formula	symmetry	theory	Wannier-Mott exciton radius [Å]	exciton binding energy in the hydrogenic Wannier model [eV]
cesium copper indium sulfide CsCuIn2S4	I-4m2	the Wannier-Mott model (on r2SCAN's masses and permittivity)	20.1	0.060
magnesium cadmium sulfide MgCdS2	P-4m2	the Wannier-Mott model (on r2SCAN's masses and permittivity)	14.6	0.109
Ba2KSbS4	Cm	the Wannier-Mott model (on r2SCAN's masses and permittivity)	7.8	0.206
indium aluminum sulfide InAlS3	Cc	the Wannier-Mott model (on r2SCAN's masses and permittivity)	12.2	0.113
beryllium indium gallium selenide BeInGaSe4	I-4	the Wannier-Mott model (on r2SCAN's masses and permittivity)	25.6	0.043
monoclinic NaSbS2	C2/c	the Wannier-Mott model (on r2SCAN's masses and permittivity)	16.4	0.069
NaBaInAs2	Cmc21	the Wannier-Mott model (on r2SCAN's masses and permittivity)	62.1	0.011
HgICl	Pmm2	the Wannier-Mott model (on r2SCAN's masses and permittivity)	13.5	0.114
Ga3Cu3Se4S2	C2	the Wannier-Mott model (on r2SCAN's masses and permittivity)	57.7	0.014
strontium magnesium arsenide Sr2Mg7As6	R-3	the Wannier-Mott model (on r2SCAN's masses and permittivity)	39.9	0.023
MoSe2	P-6m2	the Wannier-Mott model (on r2SCAN's masses and permittivity)	10.1	0.072
Ca5As3H	P63/mcm	the Wannier-Mott model (on r2SCAN's masses and permittivity)	29.8	0.029
silver copper iodide AgCuI2	I-42d	the Wannier-Mott model (on r2SCAN's masses and permittivity)	20.8	0.065
niobium nitride Nb3N5	Cmcm	the Wannier-Mott model (on r2SCAN's masses and permittivity)	25.6	0.025
MgCu2SiSe4	I-4	the Wannier-Mott model (on r2SCAN's masses and permittivity)	28.1	0.036
Cu6GeWS8	F-43m	the Wannier-Mott model (on r2SCAN's masses and permittivity)	23.0	0.042
Ga2Cu2Te3S	C2	the Wannier-Mott model (on r2SCAN's masses and permittivity)	77.4	0.009
CsSnCl3	R3m	the Wannier-Mott model (on r2SCAN's masses and permittivity)	15.7	0.102
potassium palladium telluride K2PdTe2	Immm	the Wannier-Mott model (on r2SCAN's masses and permittivity)	7.2	0.155
Zn2NF	I-42d	the Wannier-Mott model (on r2SCAN's masses and permittivity)	15.6	0.100
half-Heusler MgLiAs	-	the Wannier-Mott model (on r2SCAN's masses and permittivity)	33.0	0.032
stannite-type ZnCu2GeS4	-	the Wannier-Mott model (on r2SCAN's masses and permittivity)	33.6	0.027
potassium tin phosphide KSnP	R3m	the Wannier-Mott model (on r2SCAN's masses and permittivity)	37.3	0.025
Hg3AsSe4Br	P63mc	the Wannier-Mott model (on r2SCAN's masses and permittivity)	29.8	0.028
Ga2ZnAsP2H3Se	P21	the Wannier-Mott model (on r2SCAN's masses and permittivity)	28.3	0.039
Cu2BeSiSe4	I-4	the Wannier-Mott model (on r2SCAN's masses and permittivity)	31.3	0.030
strontium magnesium cadmium arsenide Sr2Mg3CdAs4	P3m1	the Wannier-Mott model (on r2SCAN's masses and permittivity)	50.0	0.018
CuHgTeI	R3m	the Wannier-Mott model (on r2SCAN's masses and permittivity)	105.7	0.007
Rb2Sn2O3	R-3m	the Wannier-Mott model (on r2SCAN's masses and permittivity)	16.1	0.103
Cd3O2S	Cmc21	the Wannier-Mott model (on r2SCAN's masses and permittivity)	38.4	0.031
Zn4BAsO4	I-4	the Wannier-Mott model (on r2SCAN's masses and permittivity)	27.2	0.041
gallium selenide Ga2Se3	C222	the Wannier-Mott model (on r2SCAN's masses and permittivity)	35.1	0.028